Calculated properties

1. (2×1)-reconstructed Si(100) carrying one H on every dimer atom, etch step (*Si)2(*SiH)GeF + HF(g) + H2O(g) → (*Si)(*SiH)GeF2 + *SiH + H2O(g) (HF breaking the Ge-Si back bond, with H2O as the proton's relay; Ge in place of the reacting Si atom), 1.18 nm² cell: ωB97M-V//r²SCAN+rVV10 (remark: not checked against measurements) co-adsorption energy of both molecules before reaction (negative if bound) -1.00 eV, energy change of reaction, separated reactants to products after desorption -0.04 eV, reaction energy before product desorption, relative to the separated reactants -0.53 eV, E_des of the gaseous product 0.49 eV
2. amorphous SiO2 with 4.1 Si-CH3 per nm², etch step (*O)3Si(CH3) + HF(g) + NH3(g) → (*O)3SiF + CH4(g) + NH3(g) (HF replacing CH3, with NH3 as the proton's relay), at the Si that starts bonded to O at 1.62, O at 1.64, O at 1.67 and C at 1.85 Å, whose 1.85 Å bond breaks, 1.45 nm² cell: HSE06-D3(BJ)//r²SCAN+rVV10 with a ωB97M-V cluster correction (remark: not checked against measurements; one patch of a glass that a learned potential made; one site of one small amorphous model) co-adsorption energy of the two reactant molecules (negative if bound) -1.01 eV
3. (0001) face of beta-Si3N4 carrying 6.0 OH and 6.0 NH groups per square nanometer, etch step (*N)2(*NH)SiF + HF(g) + NH3(g) → (*N)(*NH)SiF2 + *NH + NH3(g) (HF breaking the Si-N back bond (to *N), with NH3 as the proton's relay), 1.50 nm² cell: HSE06-D3(BJ)//r²SCAN+rVV10 (remark: not checked against measurements; the surface is metastable, as it has a lower form) co-adsorption energy of the two reactant molecules (negative if bound) -1.30 eV, ΣE(isolated products) − ΣE(isolated reactants) 0.07 eV, reaction energy from separated reactants to separated products at the most favorable site found -0.10 eV, energy of the adsorbed products relative to the separated reactants -0.35 eV
4. hydroxylated monoclinic HfO2 (001) slab, 7.6 bridging OH per nm², etch step *Hf + *OH + HF(g) + H2O(g) → *Hf-F + H2O(g) + H2O(g) (HF turning OH into H2O, with H2O as the proton's relay), 1.06 nm² cell: r²SCAN+rVV10 (remark: not checked against measurements) co-adsorption energy of both molecules before reaction (negative if bound) -1.73 eV, energy change of reaction, separated reactants to products after desorption 0.20 eV, reaction energy before product desorption, relative to the separated reactants -1.78 eV
5. hydrogen-passivated Si0.5Ge0.5(100)-2×1 surface with a single H bonded to every dimer atom, etch step (*Ge)2(*GeH)Si(OH) + H2O(g) + H2O(g) → (*Ge)2Si(OH)2 + *GeH2 + H2O(g) (H2O breaking the Si-Ge dimer bond, with a second H2O as the proton's relay), at the Si that starts bonded to O at 1.66, Ge at 2.39, Ge at 2.39 and Ge at 2.46 Å, whose 2.46 Å bond breaks, 1.22 nm² cell: rev-vdW-DF2//r²SCAN+rVV10 (remark: not checked against measurements; one random arrangement of the alloy) co-adsorption energy of the two reactant molecules (negative if bound) -0.85 eV, ΣE(isolated products) − ΣE(isolated reactants) -0.84 eV, reaction energy from separated reactants to separated products at the most favorable site found -0.90 eV, energy of the adsorbed products relative to the separated reactants -1.03 eV, desorption energy of the gas-phase product 0.19 eV